## Ba<sub>5</sub>SeS<sub>4</sub> in Immm, No. 71, 600 K
r2SCAN+rVV10 results
lattice thermal conductivity within one 100 nm grain (a): 1.8 W/(m K)
lattice thermal conductivity within one 100 nm grain (b): 1.7 W/(m K)
lattice thermal conductivity within one 100 nm grain (c): 1.5 W/(m K)

## HgAs<sub>2</sub>O<sub>6</sub> in P-31m, No. 162, 600 K
DFT (r2SCAN) results
frequency below which heat is carried (50%): 134 cm-1
frequency below which heat is carried (90%): 417 cm-1

## monoclinic germanium arsenide
r2SCAN+rVV10 results
rms displacement at 298 K (Ge, a): 0.121 Å
rms displacement at 298 K (Ge, b): 0.092 Å
rms displacement at 298 K (Ge, c): 0.108 Å
rms displacement at 298 K (As, a): 0.118 Å
rms displacement at 298 K (As, b): 0.097 Å
rms displacement at 298 K (As, c): 0.110 Å

## barium titanium oxide Ba<sub>3</sub>Ti<sub>2</sub>O<sub>7</sub> in Fmm2, No. 42
DFT (r2SCAN) results
rms displacement at 298 K (Ba, a): 0.079 Å
rms displacement at 298 K (Ba, b): 0.071 Å
rms displacement at 298 K (Ba, c): 0.079 Å
rms displacement at 298 K (Ti, a): 0.068 Å
rms displacement at 298 K (Ti, b): 0.069 Å
rms displacement at 298 K (Ti, c): 0.065 Å

## stannous oxide in Cmce, No. 64
r2SCAN+SOC results
undoped conductivity over relaxation time (a, 900 K): 0.00050 ×10¹⁸ per Ω m s
undoped conductivity over relaxation time (b, 900 K): 0.00043 ×10¹⁸ per Ω m s
undoped conductivity over relaxation time (c, 900 K): 0.00048 ×10¹⁸ per Ω m s

## cadmium rhodium oxide CdRh<sub>2</sub>O<sub>4</sub> in Fd-3m, No. 227
hybrid DFT (HSE06) results
electronic permittivity: 5.77
refractive index: 2.40
birefringence: 0.000
reflectance below the gap: 0.170
electronic polarisability: 12.5 Å³ per formula unit

## MgInAlF6 in P312
DFT (r2SCAN) results
remark: signs depend on the cell's orientation
ions' part of the Pockels coefficient (r22): -0.41 pm/V
ions' part of the Pockels coefficient (r41): 0.06 pm/V

## potassium cobalt selenide K<sub>2</sub>CoSe<sub>2</sub> in Ibam, No. 72
r2SCAN+rVV10 results
formation energy: -1.0 eV/atom

## strontium aluminum tungsten oxide Sr<sub>3</sub>Al<sub>2</sub>WO<sub>9</sub> in P-3m1, No. 164
DFT (r2SCAN) results
electronic permittivity: 4.18
ionic permittivity: 18.0
refractive index: 2.04
birefringence: 0.003
reflectance below the gap: 0.118
electronic polarisability: 20.9 Å³ per formula unit

## AgCd2InS4 in I-42m
r2SCAN and r2SCAN+rVV10 results
electronic permittivity: 5.99
ionic permittivity: 3.18
refractive index: 2.45
birefringence: 0.012
reflectance below the gap: 0.176
electronic polarisability: 29.4 Å³ per formula unit

## K<sub>3</sub>Ta<sub>3</sub>O<sub>6</sub>(BO<sub>3</sub>)<sub>2</sub> in P-62m, No. 189
DFT (r2SCAN) results
largest shear thickness coupling k2: 0.7 %
largest clamped film e31f: 0.49 C/m²
largest harvesting figure: 1.3 GPa

## CuIn3P2Te2 in P-4m2
r2SCAN+rVV10 and r2SCAN results
largest longitudinal e: 0.01 C/m²
largest longitudinal d: 0.2 pC/N
largest shear d: 0.4 pC/N
size of hydrostatic d: 0.0 pC/N
largest longitudinal g: 1.2 mV m/N
largest thickness coupling k2: 0.0 %